- LaBiAl2O6 in P42/mcm: PBE+D3 (remark: doubtful: it includes the strain energy of another functional's geometry) ΔE vs. I-42m order 1.377 meV/atom
- Hf3ZrO8 in P-1: PBEsol0 (remark: doubtful: it includes the strain energy of another functional's geometry) ΔE vs. I-42m order -0.060 meV/atom